Computed values

According to r²SCAN, Ce3VO6 (R-3) has a maximum local magnetic moment of 2.03 μB, a J_s of 0.39 T and a magnetic energy difference ΔE = E_other − E_FM (lowest-energy other order) of 10 meV per magnetic atom.
According to r2SCAN+U, MgFeCrO4 (Imma) has a magnetic moment of 0.29 μB per atom.
According to r²SCAN, Y2ZrO5 (Pnma) has a BTE-calculated LTC along the a axis at room temperature using r2SCAN of 5.85 W/(m·K), a lattice contribution to the thermal conductivity along b at room temperature (Boltzmann transport, r2SCAN meta-GGA) of 7.64 W/(m·K), a c-axis lattice thermal conductivity at room temperature from the Boltzmann transport equation with r2SCAN of 6.79 W/(m·K), a phonon MFP at 50% of cumulative κ_L at room temperature from the Boltzmann transport equation with r2SCAN of 37.0 nm, a κ_L (avg., isotopically pure, 300 K, r2SCAN-BTE) of 6.79 W/(m·K) and a τ_4ph⁻¹/τ_tot⁻¹ for heat-carrying modes (r2SCAN-BTE, T = 300 K) of 4.0 %.
At the r²SCAN level, Tl2CuAsO4 (P21) shows a bulk elastic modulus of 23 GPa.
At the HSE06 level, CuIn5Se4S4 (C2) shows a magnetic moment of 0.00 μB per atom.
When Cu2SiS3 (phase not stated) is measured, the band gap is 2.56 eV. At the HSE06 level, Cu2SiS3 (Cmc21) shows a computed bandgap of 2.40 eV.
At the r²SCAN level, Ti5Al2CN2 (R-3m) shows a phonon MFP at 50% of cumulative κ_L at room temperature from the Boltzmann transport equation with r2SCAN of 43.6 nm and a τ_4ph⁻¹/τ_tot⁻¹ for heat-carrying modes (r2SCAN-BTE, T = 300 K) of 9.6 %.
At the r²SCAN level, LaRuAuGe2 (P4/nmm) shows an E_form of -0.62 eV atom⁻¹.
According to r2SCAN+rVV10, a Sb5Se5S2(001) slab (C2/m) has a specific surface energy of 0.24 J m⁻².
At the r2SCAN+rVV10 level, ordered CdSe0.75S0.25 (I-42m) shows a V/N of 27.5 A^3/atom.
At the r²SCAN level, a Hf4AlP(102) slab (P4/mcc) shows a specific surface energy of 2.21 J m⁻².
According to r2SCAN+rVV10, TiTaMo (C2/m) has a crystal density of 10.85 g/cm3, a decomposition energy (negative if stable) of 10 meV atom⁻¹, a cohesive energy per atom of 6.54 eV atom⁻¹ and a density of states at the Fermi level of 0.90 per eV per atom.
According to G0W0 with the Bethe-Salpeter equation (from r2SCAN), lithium tetracyanoborate (P-43m) (remark: estimated for the indirect exciton, with the direct one at 7.06 eV) has a computed optical band gap (G0W0-BSE) of 6.94 eV.
At the r²SCAN level, Zr2CuSi4 (Cmcm) shows a bulk elastic modulus of 135 GPa.
At the r2SCAN+rVV10 level, tellurium dioxide (P212121) shows a magnetic moment of 0.00 μB per atom.
At the r2SCAN+rVV10 level, Rb2Zn3SiAs4 (C222) shows a V/N of 23.8 A^3/atom.
At the Boltzmann equation in r2SCAN level, CaY2Te4 (P2/m) shows a proportion of κ_L due to wave-like phonon tunnelling at room temperature (Boltzmann equation, r2SCAN) of 2.83 %, an anisotropy factor κ_lat(max)/κ_lat(min) at room temperature from the BTE with the r2SCAN meta-GGA of 2.13, a κ_lat along the lowest-conductivity axis (T = 300 K, BTE, r²SCAN) of 1.97 W/(m·K), a mean fractional phonon linewidth at room temperature from r²SCAN Boltzmann transport calculations of 1.28 % and an isotropic average of the lattice thermal conductivity at room temperature at the r2SCAN level of 3.23 W/(m·K).
At the HSE06 level, magnesium metastannate (Pna21) shows an E_form of -2.09 eV atom⁻¹.
According to r2SCAN+rVV10, an Al(SO4)F(010) slab (P-1) has a specific surface energy of 0.75 J m⁻².
At the HSE06+D3 level, ZrSnO3 (R-3) shows a highest Γ-point phonon frequency without LO–TO splitting (HSE06) of 689 cm-1, a HSE06 intensity of the strongest IR band as a share of the total IR intensity of 39 %, a maximum IR mode intensity calculated with HSE06 of 2386 km/mol per formula unit and a total IR intensity per unit volume (HSE06) of 74.52 km/mol per Å³.
According to r2SCAN+rVV10, BiZn2VO6 (Pnma) has a crystal density of 6.24 g/cm3, a decomposition energy (negative if stable) of 21 meV atom⁻¹ and a cohesive energy per atom of 4.74 eV atom⁻¹.
At the r²SCAN level, AlSiCN (Pmn21) shows a clamped-ion permittivity ε_∞ computed with the r2SCAN functional of 5.37.
In experiments on NbB2 (P6/mmm), the formation enthalpy is -246.9 kJ/mol (hexagonal). According to r²SCAN, AlB2-type niobium diboride (P6/mmm) has an E_form of -0.76 eV atom⁻¹.
At the optB86b-vdW level, BiAsTe3 (R3m) shows a V/N of 31.2 A^3/atom.